First-principles data

Compound & Symmetry & System & Functional & Remark & Result & expt. \\
\hline
intermetallic Hf5Fe4Cu & P4/mmm & (1 0 1)-oriented surface, d_slab = 9.1 Å & HSE & doubtful: it includes the strain energy of another functional's geometry & γ_surf 2.92 J/m² & - \\
Ba2ZrRhO6 (barium zirconium rhodium oxide) & Fm-3m & - & r²SCAN & - & mean density of states in a window of roughly ±0.4 eV centred on EF 0.362 states/eV per atom; spin polarisation near the Fermi level -60.34 %; largest local magnetic moment (spin contribution) 0.581 Bohr magnetons & - \\
Hf2Ge & I4/mcm & Zr substituting for Hf, 1 in 16 & HSE & - & mean density of states in a window of roughly ±0.4 eV centred on EF 0.298 states/eV per atom & - \\
BeZnS2 (beryllium zinc sulfide) & Cm & (0 1 0)-oriented surface, d_slab = 9.0 Å & r²SCAN & - & electron affinity (EA) 3.26 eV & - \\
CaAg2S2 & P-3m1 & - & TM & - & theoretical Eg (direct) 0.893 eV & - \\
Sc2S3 & R-3 & Ti substituting for Sc (site 1 of 3), 1 in 12 & HSE & - & theoretical width of the largest electronic gap close to EF 1.852 eV; theoretical energy of the lowest unoccupied state relative to the highest occupied state 1.852 eV; total spin magnetic moment of the cell 1 Bohr magnetons; largest local magnetic moment (spin contribution) 0.785 Bohr magnetons & undoped Sc2S3 (Fddd): band gap = 2.78 eV \\
Cd3HgS3Se & Cm & (010) surface, 8.4 Å film & HSEsol & doubtful: it includes the strain energy of another functional's geometry & γ_surf 0.33 J/m² & - \\
intermetallic Ag5Cu6Al & Cm & neutral point defect V_Cu (site 5 of 6), 36 atoms per supercell & r²SCAN & - & average displacement of first-nearest-neighbor atoms away from the defect site -0.004 Å; greatest distance moved by any host atom 0.149 Å & - \\
GaLaSTe & Pm & - & r²SCAN & - & volume per atom 26.5 Å³/atom & - \\
Ti2TaP (titanium tantalum phosphide) & Cmcm & - & N12 & - & mean density of states in a window of roughly ±0.4 eV centred on EF 0.723 states/eV per atom & - \\
intermetallic PdAgSn4 & P4/mmm & (1 0 1)-oriented surface, d_slab = 15.1 Å & r²SCAN & - & theoretical electronic band gap 0.00 eV & - \\
intermetallic Rh21Ni2Pt & Immm & - & r²SCAN & - & volumetric mass density 12.59 g/cc; mean NN distance 2.655 Å; unit-cell edge length a 5.365 Å; b lattice parameter 7.567 Å; lattice constant c 16.08 Å; Pt–neighbour distance averaged over the 12 closest atoms 2.708 Å & - \\
intermetallic La2PtGa & P21/m & neutral point defect V_Ga, 32-atom cell, chemical potentials of the pure elements & r²SCAN & - & energy of formation 1.28 eV & - \\
Hf2ZrVSe8 (hafnium zirconium vanadium selenide) & P2/m & - & r²SCAN+D3(BJ) & - & mean density of states in a window of roughly ±0.4 eV centred on EF 0.267 states/eV per atom; spin polarisation near the Fermi level 59.42 %; largest local magnetic moment (spin contribution) 1.508 Bohr magnetons & - \\
Nb4S2Se2Ta & C2/m & point defect Br_S, substitution level 1/6 & GGA-PBEsol & - & mean density of states in a window of roughly ±0.4 eV centred on EF 0.529 states/eV per atom & - \\
ordered LiCl0.75Br0.25 & Pm-3m & - & mTASK & - & theoretical width of the largest electronic gap close to EF 9.783 eV; theoretical energy of the lowest unoccupied state relative to the highest occupied state 9.783 eV & - \\